DFT results

Within r2SCAN-D4//ωB97X-D3(BJ), the gas-phase dissociation GaMe3(NCMe) → GaMe3 + MeCN (NCMe: acetonitrile) (remark: not checked against measurements) is found to have a bond dissociation energy D_0 of 0.47 eV.

Within r2SCAN + spin-orbit coupling + Boltzmann transport, hexagonal MoP (molybdenum phosphide) [No. 187] (remark: the same calculation in r2SCAN missed its lab check) is found to have an electrical resistivity due to phonon scattering at 373 K, current along a of 16.4 uOhm cm, a phonon-limited electrical resistivity along c at 373 K of 12.2 uOhm cm and a direction-averaged phonon-limited resistivity at 373 K of 14.7 uOhm cm.